Within HSE06 ΔSCF on r2SCAN+rVV10 geometries, a surface Hf atom (bonded to 6 O, and to N of the adsorbate; 1.8 Å below the adsorbate-free surface's top heavy atom) beside intact adsorbed tBuNH2 on HfO2(-111) (monoclinic, hydroxylated, 2.3 terminal OH nm⁻² + 2.3 bridging OH nm⁻²) (coverage = 0.76/nm2) (remark: its lab check passed, but had no case like this; less sure for a transition metal in a compound) is found to have a core-level Hf 4f7/2 binding-energy shift (relative to the substrate's own line) of 0.15 eV.